reaction Ru(Me-amd)2(CO)2* → Ru(CH3NC(CH3)NCH2)(Me-amd)(CO)2* + H* on Ru(0001), Me-amd: N,N'-dimethylacetamidinate; harmonic transition-state theory on optB88-vdW//rev-vdW-DF2 (remark: the same calculation in rev-vdW-DF2 missed its lab check on barriers); lg(k_fwd/s⁻¹) at 200 °C: 7.1; lg(k_fwd/s⁻¹) at 300 °C: 8.2; lg(k_fwd/s⁻¹) at 400 °C: 9.0; log10 kb (s⁻¹ per site, unit coverages) at 300 °C: -4.4; log10 of the reaction probability per incident gas molecule at 300 °C: 0.0
the reaction MoF6* + H* → MoF5* + HF* on Mo(321) precovered with 10.8 H per nm², 1.11 nm² cell; harmonic transition-state theory on rev-vdW-DF2 (remark: this method missed its lab check on clean surfaces' barriers; an adsorbed state may be short-lived; a ligand has nearly left the adsorbed molecule; the barrier may be too low, as DFT didn't follow the whole path; only an estimate, as no saddle converged; may be too fast, as any rise to the separated fragments isn't counted); log10 k_fwd (s⁻¹ per site, unit coverages) at 200 °C: -2.0; log10 k_fwd (s⁻¹ per site, unit coverages) at 300 °C: 0.8; log10 k_fwd (s⁻¹ per site, unit coverages) at 400 °C: 2.8